First-principles data

Crystal & Space group & Theory & Result \\
\hline
LaZrIr₂Zn & I-4m2 & DFT-r2SCAN & nearest neighbours (Ir–Ir) 2.62 Å; nearest neighbours (Ir–Zn) 2.67 Å; nearest neighbours (Zr–Ir) 2.67 Å; nearest neighbours (La–Ir) 3.21 Å \\
VMoCo₆ & P-6m2 & DFT-r2SCAN & nearest neighbours (Co–Co) 2.44 Å; nearest neighbours (V–Co) 2.50 Å; nearest neighbours (Mo–Co) 2.51 Å \\
C10H10Cl4N4Zn & C2/c & r²SCAN+rVV10 & nearest neighbours (N–H) 1.01 Å; nearest neighbours (C–H) 1.08 Å; nearest neighbours (C–N) 1.34 Å; nearest neighbours (C–Cl) 1.73 Å; nearest neighbours (Zn–N) 2.02 Å; nearest neighbours (Zn–Cl) 2.27 Å \\
Rb₄TlNi₃F₁₂ & Im-3m & r²SCAN+U & nearest neighbours (Ni–F) 1.92 Å; nearest neighbours (Tl–F) 2.31 Å; nearest neighbours (Rb–F) 2.99 Å \\